formula  case  method  remark  ¹⁷O quadrupolar coupling constant C_Q [MHz]  asymmetry parameter η of the electric field gradient tensor
amorphous InGaZnO4  O atom (neighbours Zn at 1.85 Å (which has 3 O), Zn at 1.97 Å (5 O), In at 2.09 Å (5 O); 2.97 Å from the defect) at an O vacancy (charge +2; the missing O was bonded to 2 In, 1 Ga and 1 Zn; nearest metals Zn at 2.5 Å, In at 2.5 Å, Ga at 2.7 Å, In at 2.8 Å and Zn at 3.1 Å)  r2SCAN  such values missed their lab check; a learned potential made the glass  3.94  0.86